Simulation summary

PBE predicts that a (110) film of InAs (about 9 Å thick, with Sb for the outermost As) has an EA of 3.79 eV.
PBEsol predicts that a neutral missing Te atom (VTe) in a sheet of MoSTe (+1% in-plane biaxial strain, 36-atom supercell) (remark: doubtful) has an EA of 3.97 eV.
PBEsol gives Ruddlesden–Popper TiLaKO₄ (100) (7.6 Å thick layer) an EA of 1.68 eV.
PBEsol predicts that the (100) surface of Si2CGe (space group Pmn21) (6.8 Å film) has an EA of 4.56 eV.
PBE gives ordered Cd₀.₂₅Zn₀.₇₅S (112̄0) (space group P3m1, no. 156) (3.9 Å thick layer) an EA of 3.51 eV.
PBEsol predicts that Sn₂CGe (112̄0) (space group R3m, no. 160) (3.9 Å thick layer) has an EA of 4.08 eV.
optB86b-vdW gives the (11-20) surface of AgGaNBr (space group R3m) (10.0 Å film) an EA of 5.65 eV.
WC gives the (100) surface of theta-Al2O3 (space group C2/m) (11.5 Å film) an EA of 2.77 eV. In the lab, Al2O3 (amorphous) shows an electron affinity of 3 eV.